ordered Ga$_{0.5}$Al$_{0.5}$Sb in R3m, CB electrons; HSE06 + spin-orbit coupling; Seebeck coefficient at 300 K and a carrier concentration of 1e+18 cm⁻³: -184 μV K⁻¹; Seebeck coefficient at 300 K and a carrier concentration of 1e+19 cm⁻³: -82 μV K⁻¹; Seebeck coefficient at 300 K and a carrier concentration of 1e+20 cm⁻³: -69 μV K⁻¹
Sb2O3 in Pccn, electrons; r²SCAN + spin-orbit coupling; Seebeck coefficient at 300 K and a carrier concentration of 1e+18 cm⁻³: -481 μV K⁻¹; Seebeck coefficient at 300 K and a carrier concentration of 1e+19 cm⁻³: -286 μV K⁻¹; Seebeck coefficient at 300 K and a carrier concentration of 1e+20 cm⁻³: -115 μV K⁻¹; Seebeck coefficient at 300 K and a carrier concentration of 1e+21 cm⁻³: -31 μV K⁻¹
Ca2 P2 S6 in P2$_1$/c, CB electrons; r²SCAN + spin-orbit coupling; Seebeck coefficient at 300 K and a carrier concentration of 1e+18 cm⁻³: -616 μV K⁻¹; Seebeck coefficient at 300 K and a carrier concentration of 1e+19 cm⁻³: -419 μV K⁻¹; Seebeck coefficient at 300 K and a carrier concentration of 1e+20 cm⁻³: -234 μV K⁻¹; Seebeck coefficient at 300 K and a carrier concentration of 1e+21 cm⁻³: -101 μV K⁻¹
scheelite-type lutetium orthovanadate, CB electrons; HSE06 + spin-orbit coupling; Seebeck coefficient at 300 K and a carrier concentration of 1e+18 cm⁻³: -614 μV K⁻¹; Seebeck coefficient at 300 K and a carrier concentration of 1e+19 cm⁻³: -416 μV K⁻¹; Seebeck coefficient at 300 K and a carrier concentration of 1e+20 cm⁻³: -225 μV K⁻¹; Seebeck coefficient at 300 K and a carrier concentration of 1e+21 cm⁻³: -81 μV K⁻¹
zinc germanium nitride (ZnGeN$_2$) in P2$_1$/c, CB electrons; r²SCAN + spin-orbit coupling; Seebeck coefficient at 300 K and a carrier concentration of 1e+18 cm⁻³: -291 μV K⁻¹; Seebeck coefficient at 300 K and a carrier concentration of 1e+19 cm⁻³: -119 μV K⁻¹; Seebeck coefficient at 300 K and a carrier concentration of 1e+20 cm⁻³: -31 μV K⁻¹
B6 Ba7 O18 Pd1 in R-3, holes in the valence band; r²SCAN + spin-orbit coupling (remark: The holes are so heavy that they may hop rather than move in bands, which the calculation assumes); Seebeck coefficient at 300 K and a carrier concentration of 1e+18 cm⁻³: 749 μV K⁻¹; Seebeck coefficient at 300 K and a carrier concentration of 1e+19 cm⁻³: 550 μV K⁻¹; Seebeck coefficient at 300 K and a carrier concentration of 1e+20 cm⁻³: 351 μV K⁻¹; Seebeck coefficient at 300 K and a carrier concentration of 1e+21 cm⁻³: 149 μV K⁻¹
Ba2 Cu2 S5 Th1 in C2/m, CB electrons; HSE06 + spin-orbit coupling; Seebeck coefficient at 300 K and a carrier concentration of 1e+18 cm⁻³: -432 μV K⁻¹; Seebeck coefficient at 300 K and a carrier concentration of 1e+19 cm⁻³: -239 μV K⁻¹; Seebeck coefficient at 300 K and a carrier concentration of 1e+20 cm⁻³: -85 μV K⁻¹; Seebeck coefficient at 300 K and a carrier concentration of 1e+21 cm⁻³: -17 μV K⁻¹
potassium tetrafluoroargentate(III) (KAgF$_4$) in I4/mcm, CB electrons; r²SCAN + spin-orbit coupling (remark: The electrons are so heavy that they may hop rather than move in bands, which the calculation assumes); Seebeck coefficient at 300 K and a carrier concentration of 1e+18 cm⁻³: -756 μV K⁻¹; Seebeck coefficient at 300 K and a carrier concentration of 1e+19 cm⁻³: -557 μV K⁻¹; Seebeck coefficient at 300 K and a carrier concentration of 1e+20 cm⁻³: -359 μV K⁻¹; Seebeck coefficient at 300 K and a carrier concentration of 1e+21 cm⁻³: -165 μV K⁻¹
Ag2 Hf1 S6 Sc2 in P-31m, holes in the valence band; HSE06 + spin-orbit coupling; Seebeck coefficient at 300 K and a carrier concentration of 1e+18 cm⁻³: 515 μV K⁻¹; Seebeck coefficient at 300 K and a carrier concentration of 1e+19 cm⁻³: 338 μV K⁻¹; Seebeck coefficient at 300 K and a carrier concentration of 1e+20 cm⁻³: 218 μV K⁻¹; Seebeck coefficient at 300 K and a carrier concentration of 1e+21 cm⁻³: 66 μV K⁻¹
B6 O18 Sc1 Sr6 Y1 in R-3, holes in the valence band; HSE06 + spin-orbit coupling (remark: The holes are so heavy that they may hop rather than move in bands, which the calculation assumes); Seebeck coefficient at 300 K and a carrier concentration of 1e+18 cm⁻³: 778 μV K⁻¹; Seebeck coefficient at 300 K and a carrier concentration of 1e+19 cm⁻³: 579 μV K⁻¹; Seebeck coefficient at 300 K and a carrier concentration of 1e+20 cm⁻³: 380 μV K⁻¹; Seebeck coefficient at 300 K and a carrier concentration of 1e+21 cm⁻³: 178 μV K⁻¹
Ba3 S1 Se2 in Immm, holes in the valence band; HSE06 + spin-orbit coupling; Seebeck coefficient at 300 K and a carrier concentration of 1e+18 cm⁻³: 541 μV K⁻¹; Seebeck coefficient at 300 K and a carrier concentration of 1e+19 cm⁻³: 347 μV K⁻¹; Seebeck coefficient at 300 K and a carrier concentration of 1e+20 cm⁻³: 175 μV K⁻¹; Seebeck coefficient at 300 K and a carrier concentration of 1e+21 cm⁻³: 80 μV K⁻¹
In1 P3 Sr3 in Pnma, holes in the valence band; r²SCAN + spin-orbit coupling (remark: The undoped crystal's own electrons and holes change the coefficient by 10 μV/K or more up to 10¹⁸ per cm³ at 900 K, and the second set's often at heavier doping and lower temperature too. Those values hang on the gap, and on giving electrons and holes the same relaxation time. r2SCAN usually makes a gap too narrow. HSE06 gives these bands a gap of 1.42 eV); Seebeck coefficient at 300 K and a carrier concentration of 1e+18 cm⁻³: 458 μV K⁻¹; Seebeck coefficient at 300 K and a carrier concentration of 1e+19 cm⁻³: 265 μV K⁻¹; Seebeck coefficient at 300 K and a carrier concentration of 1e+20 cm⁻³: 113 μV K⁻¹; Seebeck coefficient at 300 K and a carrier concentration of 1e+21 cm⁻³: 40 μV K⁻¹
Zn(HSeO$_3$)$_2$·2H$_2$O in P2$_1$/c, CB electrons; HSE06 + spin-orbit coupling; Seebeck coefficient at 300 K and a carrier concentration of 1e+18 cm⁻³: -616 μV K⁻¹; Seebeck coefficient at 300 K and a carrier concentration of 1e+19 cm⁻³: -418 μV K⁻¹; Seebeck coefficient at 300 K and a carrier concentration of 1e+20 cm⁻³: -227 μV K⁻¹; Seebeck coefficient at 300 K and a carrier concentration of 1e+21 cm⁻³: -84 μV K⁻¹
O7 Ta2 Zn2 in C2/m, CB electrons; r²SCAN + spin-orbit coupling; Seebeck coefficient at 300 K and a carrier concentration of 1e+18 cm⁻³: -545 μV K⁻¹; Seebeck coefficient at 300 K and a carrier concentration of 1e+19 cm⁻³: -348 μV K⁻¹; Seebeck coefficient at 300 K and a carrier concentration of 1e+20 cm⁻³: -164 μV K⁻¹; Seebeck coefficient at 300 K and a carrier concentration of 1e+21 cm⁻³: -46 μV K⁻¹
Cd1 Cu2 Ge1 S2 Te2 in Fmm2, CB electrons; r²SCAN + spin-orbit coupling (remark: The undoped crystal's own electrons and holes change the coefficient by 10 μV/K or more up to 10¹⁹ per cm³ at 600 K and up to 10¹⁹ at 900 K, and the second set's often at heavier doping and lower temperature too. Those values hang on the gap, and on giving electrons and holes the same relaxation time. r2SCAN usually makes a gap too narrow. HSE06 gives these bands a gap of 0.72 eV); Seebeck coefficient at 300 K and a carrier concentration of 1e+18 cm⁻³: -327 μV K⁻¹; Seebeck coefficient at 300 K and a carrier concentration of 1e+19 cm⁻³: -162 μV K⁻¹; Seebeck coefficient at 300 K and a carrier concentration of 1e+20 cm⁻³: -53 μV K⁻¹
Ge1 O5 Sr1 Zr1 in C2/c, holes in the valence band; r²SCAN + spin-orbit coupling; Seebeck coefficient at 300 K and a carrier concentration of 1e+18 cm⁻³: 701 μV K⁻¹; Seebeck coefficient at 300 K and a carrier concentration of 1e+19 cm⁻³: 503 μV K⁻¹; Seebeck coefficient at 300 K and a carrier concentration of 1e+20 cm⁻³: 304 μV K⁻¹; Seebeck coefficient at 300 K and a carrier concentration of 1e+21 cm⁻³: 99 μV K⁻¹